DFT results

The reaction ZrI* + 3 F* → Zr vacancy + ZrF3I(g) at a top Zr atom (originally bonded to 6 F) on (1̄11) surface of β-ZrF₄ (1.80 nm² supercell) was studied in r2SCAN+rVV10 (remark: not checked against measurements), where its E_des(etch product) equals 2.65 eV.
Within r2SCAN on r2SCAN+rVV10 geometries, intact adsorbed Si(OEt)4 on pristine Rh(111) (coverage = 1.01/nm2) is found to have a work function after adsorption of 2.99 eV.
A free-standing 0.84 nm thick (10-10) film of MoP in P-6m2 (6 atomic layers, unlike faces with the top one P-terminated, 300 K, current along [1-210]) was studied in RPBE on rescaled r2SCAN geometries (remark: not checked against measurements), where its Sharvin conductance per width GSh/W at a Fermi-level offset of -0.2 eV equals 7.03 G₀/nm, its Sharvin conductance per width GSh/W at a Fermi-level offset of -0.1 eV equals 7.44 G₀/nm, its Sharvin conductance per width GSh/W at a Fermi-level offset of +0.1 eV equals 7.97 G₀/nm and its Sharvin conductance per width GSh/W at a Fermi-level offset of +0.2 eV equals 6.65 G₀/nm.
The band of the Si-H stretch of SiH bonded to three Si (one mode per cell) at the reacting site after the step SiH2Cl2(g) → SiHCl2* + H* (at two bonded surface atoms (bare Ge and bare Ge)) on otherwise H-covered Si(110) (1.3 nm² cell) was studied in r2SCAN+rVV10 (remark: the product may have lower forms), where its harmonic frequency equals 2168 cm-1, its fundamental frequency in the Morse oscillator model equals 2090 cm-1 and its ν̃_harm with H replaced by ²H equals 1559 cm-1.
Ir on Hf's site in monoclinic HfO2 in P21/c (net spin 0 μB at charge -1 and 1 μB at charge -2) was studied in HISS (remark: a lower electronic state was found; one charge is never the lowest (negative U); one vibration describes it poorly; such values missed their lab check), where its electron–phonon coupling strength (Huang–Rhys factor) in charge state -1, from the geometry of charge state -2 equals 120, its energy of the effective phonon mode at charge -1, 1D configuration coordinate for the -1/-2 transition equals 27 meV and its energy of the effective phonon mode at charge -2, 1D configuration coordinate for the -1/-2 transition equals 17 meV.
HCl on a (2×2)-O overlayer at fcc hollows on Pt(111), θ_O = 1/4 ML (coverage 0.94 per nm², reacted: split into Cl (on Pt) and H (on O), 1 Cl-H bond opened) was studied in r2SCAN+rVV10 (remark: not checked against measurements; other products may be lower), where its reactive adsorption energy E_ads vs. gas-phase adsorbate (more negative = stronger binding) equals -1.02 eV.
Within transition-state theory on HSE06-D3(BJ)//r2SCAN+rVV10, tricarbonyl(trimethylenemethane)ruthenium adsorbed on a full inhibitor layer of methanesulfonic acid (bound by MeSO3H + NH2* → CH3SO3* + NH3; 3.4 per nm²), less one molecule per cell, on amorphous Si3N4 with 4.3 NH2 and 4.3 NH per nm² (1.16 nm² cell) (remark: not checked against measurements; one patch of a glass that a learned potential made; the slab has a lower form; with estimated vibrations) is found to have an Arrhenius activation energy Ea,des for desorption of the intact molecule, T = 250 °C of 0.60 eV, a log10 of the rate coefficient for molecular desorption in s⁻¹ at 150 °C of 10.4, a log10 of the rate coefficient for molecular desorption in s⁻¹ at 250 °C of 11.8 and a log10 of the rate coefficient for molecular desorption in s⁻¹ at 350 °C of 12.7.
A metal with a share of the trapped electrons at interstitial H (charge -1; with two electrons trapped on metals) in amorphous InGaZnO_x (In/Ga/Zn molar ratio 2/1/1) was studied in r2SCAN (remark: such values missed their lab check, which had only other elements; a learned potential made the glass; most sites may ionize in a larger cell; some sites aren't minima in HSE06; most sites include a lasting rearrangement of the glass; most sites are probably less stable than at charge +1), where its site-averaged magnitude of C_Q for ¹¹⁵In (36 sites with In in that position) equals 271 MHz, its ¹¹⁵In C_Q magnitude (min. of 36 In sites) equals 114 MHz, its upper end of the range of ¹¹⁵In C_Q magnitudes at 36 indium sites equals 519 MHz, its SD (1σ) of abs(C_Q) for ¹¹⁵In over 36 In sites equals 96 MHz, its absolute value of C_Q(¹¹⁵In), averaged over the 9 sites with 3-fold oxygen coordination equals 326 MHz and its absolute value of C_Q(¹¹⁵In), averaged over the 20 sites with 4-fold oxygen coordination equals 259 MHz.
WOCl₄(ads) on a-Al₂O₃, OH site density 7.2 /nm² (molecular adsorption, coverage 0.90 nm⁻²) was studied in r2SCAN+rVV10 (remark: not checked against measurements; one small patch, and a learned potential made the glass; the surface is metastable, as it has a lower form; a bond of the surface opens), where its E_slab+ads − E_slab − E_ads,free equals -1.71 eV.
Within r2SCAN, monoclinic (P21/c) Hf0.5Zr0.5O2 with Tm on 18.8% of the cation sites and compensating vacancies on 4.69% of the O sites (stress-free, one quasi-random Hf13Zr13Tm6O61 cell) (remark: not checked against measurements) is found to have an average ion-clamped dielectric constant ε∞ of 4.48.
Within PBEsol, In2Bi in P63/mmc (r2SCAN structure) (remark: without dispersion, so weakly bound layers or chains may lie too far apart) is found to have a ρ₀λ product along a (constant mean free path approximation) of 13.2 ×10⁻¹⁶ Ω m², a (ρ₀λ)_c, constant mean free path of 12.7 ×10⁻¹⁶ Ω m² and a ratio λ/⟨σ⟩ of mean free path to direction-averaged conductivity (constant λ) of 13.0 ×10⁻¹⁶ Ω m².
polar orthorhombic (Pca21) Hf0.5Zr0.5O2 with Mg on 3.12% of the cation sites and compensating vacancies on 1.56% of the O sites (clamped to the polar phase's (111) plane at 0% biaxial strain, in its own lowest orientation, one quasi-random Zr16Hf15MgO63 cell) was studied in LDA (remark: not checked against measurements), where its relative energy with respect to the ferroelectric Pca2_1 film equals 0.0 meV per formula unit.